Computed values

* GdRhTe (space group No. 216): hybrid DFT (HSE06) theoretical band gap 0.79 eV
* orthorhombic calcium titanium oxide: hybrid DFT (HSE06) theoretical band gap 3.94 eV [experiment: band gap = 3.6 eV (approximate)]
* BaZn2Si2O7 (space group Cmcm): hybrid DFT (HSE06) theoretical band gap 5.27 eV
* ThOs2Ge2 (space group I4/mmm): DFT (r2SCAN) theoretical band gap 0.00 eV